a free-standing (110) film of 8 cation layers cut from monoclinic (P21/c) HfO2, at -1.5% biaxial strain, bare by r2SCAN+rVV10 (remark: this method missed its lab check) => (d_1,2 − d_bulk)/d_bulk for cation planes numbered from the surface (mean over both sides of the slab) -15.7 %, (d_2,3 − d_bulk)/d_bulk for cation planes numbered from the surface (mean over both sides of the slab) 7.3 %, (d_3,4 − d_bulk)/d_bulk for cation planes numbered from the surface (mean over both sides of the slab) -4.9 %, (d_4,5 − d_bulk)/d_bulk for cation planes numbered from the surface (mean over both sides of the slab) 2.8 %
freestanding (110)-oriented Hf0.5Zr0.5O2 thin film 10 cation layers thick, cut from the ferroelectric orthorhombic Pca2_1 phase, [001] polar axis, Hf and Zr on alternating atomic planes, pristine surfaces by r2SCAN+rVV10 (remark: this method missed its lab check) => (d_1,2 − d_bulk)/d_bulk for cation planes numbered from the surface (mean over both sides of the slab) -17.4 %, (d_2,3 − d_bulk)/d_bulk for cation planes numbered from the surface (mean over both sides of the slab) 7.7 %, (d_3,4 − d_bulk)/d_bulk for cation planes numbered from the surface (mean over both sides of the slab) -5.0 %, (d_4,5 − d_bulk)/d_bulk for cation planes numbered from the surface (mean over both sides of the slab) 2.0 %, (d_5,6 − d_bulk)/d_bulk for cation planes numbered from the surface (mean over both sides of the slab) -2.2 %
vacuum-separated ZrO2 (110) slab containing 8 cation layers and constructed from the monoclinic structure (space group P21/c), clean surface, 1×2 supercell by r2SCAN+rVV10 (remark: this method missed its lab check) => (d_1,2 − d_bulk)/d_bulk for cation planes numbered from the surface (mean over both sides of the slab) -16.6 %, (d_2,3 − d_bulk)/d_bulk for cation planes numbered from the surface (mean over both sides of the slab) 7.5 %, (d_3,4 − d_bulk)/d_bulk for cation planes numbered from the surface (mean over both sides of the slab) -5.4 %, (d_4,5 − d_bulk)/d_bulk for cation planes numbered from the surface (mean over both sides of the slab) 3.2 %
unsupported MgO(100) film (NaCl structure, Fm-3m, 8 cation layers), 1:1 replacement of oxygen by NH, 2 per side in a 35 Å² (2×2) cell by r2SCAN+rVV10 (remark: not checked against measurements) => (d_1,2 − d_bulk)/d_bulk for cation planes numbered from the surface (mean over both sides of the slab) -0.9 %, (d_2,3 − d_bulk)/d_bulk for cation planes numbered from the surface (mean over both sides of the slab) 0.3 %, (d_3,4 − d_bulk)/d_bulk for cation planes numbered from the surface (mean over both sides of the slab) -0.1 %, (d_4,5 − d_bulk)/d_bulk for cation planes numbered from the surface (mean over both sides of the slab) 0.0 %
free-standing (0001) film of 5 cation layers cut from layered hexagonal (P63/mmc) GaN, clean slab, indexed to a 3.3 × 3.3 × 4.7 Å bulk cell by r2SCAN+rVV10 (remark: this method missed its lab check) => (d_1,2 − d_bulk)/d_bulk for cation planes numbered from the surface (mean over both sides of the slab) -4.0 %, (d_2,3 − d_bulk)/d_bulk for cation planes numbered from the surface (mean over both sides of the slab) 0.8 %
a free-standing (100) film of 6 cation layers cut from brookite (Pbca) TiO2, indexed on a 9.2 × 5.4 × 5.1 Å cell, with 1 HCl taken up on each face per 28 Å² cell by r2SCAN+rVV10 (remark: not checked against measurements) => (d_1,2 − d_bulk)/d_bulk for cation planes numbered from the surface (mean over both sides of the slab) -1.6 %, (d_2,3 − d_bulk)/d_bulk for cation planes numbered from the surface (mean over both sides of the slab) 0.1 %, (d_3,4 − d_bulk)/d_bulk for cation planes numbered from the surface (mean over both sides of the slab) -0.6 %
free-standing (01-11) film of 6 cation layers cut from hexagonal (P-3m1) La2O3, orientation given for a 3.9 × 3.9 × 6.1 Å bulk cell, uncapped film at its equilibrium in-plane lattice constants, areas referred to the as-cut film by r2SCAN+rVV10 (remark: this method missed its lab check) => (d_1,2 − d_bulk)/d_bulk for cation planes numbered from the surface (mean over both sides of the slab) 0.2 %, (d_2,3 − d_bulk)/d_bulk for cation planes numbered from the surface (mean over both sides of the slab) 3.3 %, (d_3,4 − d_bulk)/d_bulk for cation planes numbered from the surface (mean over both sides of the slab) 1.5 %
freestanding (10-10)-oriented film of wurtzite ZnO (P63mc, 8 cation layers thick), adsorbate-free by r2SCAN+rVV10 (remark: this method missed its lab check) => (d_1,2 − d_bulk)/d_bulk for cation planes numbered from the surface (mean over both sides of the slab) -3.4 %, (d_2,3 − d_bulk)/d_bulk for cation planes numbered from the surface (mean over both sides of the slab) -0.4 %, (d_3,4 − d_bulk)/d_bulk for cation planes numbered from the surface (mean over both sides of the slab) -0.1 %, (d_4,5 − d_bulk)/d_bulk for cation planes numbered from the surface (mean over both sides of the slab) 0.0 %